Within N12, trigonal AlGaO12Sc2W2 (space group P-3, #147) is found to have a hole effective mass (harmonic mean over directions) of 1.108 m0.

Within TASK, trigonal BaBi2S6 (space group P-31m, #162) is found to have a hole effective mass (harmonic mean over directions) of 1.988 m0.

Within DFT (LDA), trigonal GeInS3 (space group P-31m, #162) is found to have a hole effective mass (harmonic mean over directions) of 0.736 m0.

monoclinic Br2ClHK4 (space group P2/m, #10) was studied in TM (remark: doubtful), where its hole effective mass (harmonic mean over directions) equals 4.720 m0.

Within PBEsol+D3(BJ), trigonal BaMg2S3 (space group P-3m1, #164) is found to have a hole effective mass (harmonic mean over directions) of 0.415 m0.

Within DFT-r2SCAN, tetragonal Al4InN5 (space group I-4, #82) (remark: doubtful) is found to have a hole effective mass (harmonic mean over directions) of 0.650 m0.

rhombohedral rubidium dibromoiodate (RbIBr2) (space group R-3m, #166) was studied in AM05, where its hole effective mass (harmonic mean over directions) equals 1.225 m0, its polycrystalline shear modulus in the Voigt-Reuss-Hill approximation equals 4.08 GPa, its isotropic Young's modulus in the Voigt–Reuss–Hill (VRH) scheme equals 10.93 GPa, its elastic constant C11 equals 20.81 GPa and its elastic constant C12 equals 11.12 GPa.

Within TASK, tetragonal AgCuHgSiTe4 (space group I-4, #82) is found to have a hole effective mass (harmonic mean over directions) of 0.163 m0.

orthorhombic Ba3O4Zn (space group Cmmm, #65) was studied in PBEsol+U, where its hole effective mass (harmonic mean over directions) equals 0.815 m0.

Within DFT-r2SCAN, tetragonal K2O2Zn (space group I4/mmm, #139) (remark: doubtful) is found to have a hole effective mass (harmonic mean over directions) of 2.598 m0.

Within DFT (LDA), rhombohedral Bi2Pb2STe4 (space group R3m, #160) is found to have a hole effective mass (harmonic mean over directions) of 1.554 m0.

In2Al3As2Sb3 (space group Imm2) was studied in DFT (LDA), where its hole effective mass (harmonic mean over directions) equals 0.087 m0.